## Br substituting for one Si atom in the top layer of Si/Ti-terminated TiSi(210), axes b < c < a, Br relaxes off the site
r²SCAN+rVV10 on rescaled rev-vdW-DF2 geometries results
remark: the same calculation in rev-vdW-DF2 missed its lab check on pure metals
energy to replace one silicon atom with bromine, referred to gaseous HBr less half a molecule of H2 and to solid silicon: -0.56 eV
segregation energy E_seg with respect to the same type of site at a depth of 5.0 Å (negative if this site is favoured): -3.83 eV

## Pd in place of one Si atom 3.1 Å below the Si-terminated PtSi(011) surface, axes b < a < c
r²SCAN+rVV10 on rescaled rev-vdW-DF2 geometries results
remark: the same calculation in rev-vdW-DF2 missed its lab check on pure metals
substitution energy E_sub (Pd on the Si site, elemental solid reference states): 1.07 eV
segregation energy E_seg with respect to the same type of site at a depth of 5.1 Å (negative if this site is favoured): 0.11 eV

## substitutional Nb atom in the top layer of Al(111)
RPBE on rescaled rev-vdW-DF2 geometries results
remark: the same calculation in rev-vdW-DF2 missed its lab check on pure metals
substitution energy E_sub (Nb on the Al site, elemental solid reference states): -0.42 eV
segregation energy E_seg with respect to the same type of site at a depth of 4.7 Å (negative if this site is favoured): 0.73 eV

## magnesium incorporated substitutionally at one lattice site 5.2 Å into ferromagnetic nickel from its (100) surface
BEEF-vdW on rescaled rev-vdW-DF2 geometries results
remark: the same calculation in rev-vdW-DF2 missed its lab check on pure metals
Mg-on-Ni substitutional formation energy E_form with chemical potentials from the elemental solids (Ni ferromagnetic): -0.21 eV

## Sn in place of one Si atom in the top plane of the Si/Ti-terminated Ti5Si3(0001) surface
RPBE on rescaled rev-vdW-DF2 geometries results
remark: the same calculation in rev-vdW-DF2 missed its lab check on pure metals
ΔE_sub for host + α-Sn(s) → Sn-substituted host + Si(s): 0.38 eV
segregation energy E_seg with respect to the same type of site at a depth of 5.1 Å (negative if this site is favoured): -1.21 eV

## substitutional Ti impurity at a lattice site 4.4 Å beneath the (10-11) surface of Ru
rev-vdW-DF2 results
remark: this method missed its lab check on pure metals
substitution energy E_sub (Ti on the Ru site, elemental solid reference states): -1.09 eV

## Ni substituting for one Ti atom 1.3 Å beneath the Si-terminated (021) surface of C49-TiSi2, axes a < c < b, Ni relaxes off the site
BEEF-vdW on rescaled rev-vdW-DF2 geometries results
remark: the same calculation in rev-vdW-DF2 missed its lab check on pure metals; the real surface would probably be partly covered by its own adatoms
substitutional formation energy referenced to ferromagnetic solid Ni and to solid Ti: 1.84 eV
segregation energy E_seg with respect to the same type of site at a depth of 4.5 Å (negative if this site is favoured): -0.66 eV

## Cu-substituted NiAl(100) (Al-terminated, one Al → Cu, site depth 2.9 Å)
r²SCAN+rVV10 on rescaled rev-vdW-DF2 geometries results
remark: the same calculation in rev-vdW-DF2 missed its lab check on pure metals; the clean slab may be magnetic
substitution energy E_sub (Cu on the Al site, elemental solid reference states): 1.00 eV

## H in place of one Ru atom 2.2 Å below the Ru/Si-terminated CsCl-type RuSi(110) surface, H sits at the side of the vacancy, whose formation is included
RPBE on rescaled rev-vdW-DF2 geometries results
remark: the same calculation in rev-vdW-DF2 missed its lab check on pure metals
H-for-Ru substitution energy vs. ½ H2(g) and bulk Ru: 2.57 eV
segregation energy E_seg with respect to the same type of site at a depth of 4.2 Å (negative if this site is favoured): -0.27 eV

## substitutional Sb impurity at a lattice site 2.5 Å beneath the (111) surface of Mo
RPBE on rescaled rev-vdW-DF2 geometries results
remark: the same calculation in rev-vdW-DF2 missed its lab check on pure metals
substitutional incorporation energy (Sb source: gaseous SbH3 minus 3/2 H2, Mo sink: crystalline Mo): 0.45 eV
segregation energy E_seg with respect to the same type of site at a depth of 5.2 Å (negative if this site is favoured): 0.26 eV

## Pd in place of one Mo atom 2.3 Å below the Mo/Si-terminated tetragonal MoSi2(110) surface
BEEF-vdW on rescaled rev-vdW-DF2 geometries results
remark: the same calculation in rev-vdW-DF2 missed its lab check on pure metals
substitution energy E_sub (Pd on the Mo site, elemental solid reference states): 1.87 eV
segregation energy E_seg with respect to the same type of site at a depth of 4.6 Å (negative if this site is favoured): -0.33 eV

## substitutional Ir impurity at a lattice site 2.2 Å beneath the (110) surface of Ta
r²SCAN+rVV10 on rescaled rev-vdW-DF2 geometries results
remark: the same calculation in rev-vdW-DF2 missed its lab check on pure metals
substitution energy E_sub (Ir on the Ta site, elemental solid reference states): -1.59 eV
segregation energy E_seg with respect to the same type of site at a depth of 4.6 Å (negative if this site is favoured): 0.49 eV

## Al-terminated θ-CuAl2(001) surface with one Al atom at 4.7 Å depth replaced by Sc
RPBE on rescaled rev-vdW-DF2 geometries results
remark: the same calculation in rev-vdW-DF2 missed its lab check on pure metals
substitution energy E_sub (Sc on the Al site, elemental solid reference states): -0.72 eV